wurtzite AlSb, (0001) biaxial strain, ε = +0.75% | PET-OMAD-S (machine-learned potential) | energy relative to the unstrained cell 1.136 meV/atom | mean in-plane stress, positive in tension 0.838 GPa
hcp Mg in #194, -3.6% axial strain along [11-20] at fixed cross-section | CHGNet 0.3.0 (machine-learned potential) | energy relative to the unstrained cell 4.566 meV/atom | uniaxial stress, positive in tension -1.811 GPa
kawazulite (Bi2Te2Se), +3% axial strain along [1-100] at fixed cross-section | r²SCAN+D3(BJ)-ATM | energy relative to the unstrained cell 6.495 meV/atom | uniaxial stress, positive in tension 2.060 GPa
Li2TaBiO6 in #146, (0001) biaxial strain, ε = +1% | r²SCAN+rVV10 | energy relative to the unstrained cell 1.537 meV/atom | mean in-plane stress, positive in tension 2.233 GPa
S in #154, -0.75% [0001] uniaxial strain | DFT (LDA) (remark: doubtful: it relaxed to a cell whose proportions differ from the given one's by over 8%) | energy relative to the unstrained cell 0.509 meV/atom | uniaxial stress, positive in tension -1.034 GPa
Ba2LiAuAs2 in #187, (10-10) biaxial strain, ε = +1% | hybrid DFT (HSE06) | energy relative to the unstrained cell 1.560 meV/atom | mean in-plane stress, positive in tension 0.896 GPa
chalcostibite CuSbS2 in Pnma, +2.4% biaxial strain in the (100) plane, other dimensions held | PET-OMat-S+D3(BJ) (machine-learned potential) | energy relative to the unstrained cell 10.22 meV/atom | mean in-plane stress, positive in tension 3.137 GPa
rock-salt CdS in Fm-3m, +0.5% uniaxial strain along [111] | PBEsol+D3 | energy relative to the unstrained cell 0.135 meV/atom | uniaxial stress, positive in tension 0.446 GPa